DFT results

| Formula | Symmetry | Method | Formation energy per atom [eV per atom] |
|---|---|---|---|
| La2NiCuZn4 | Amm2 | r2SCAN | -0.4 |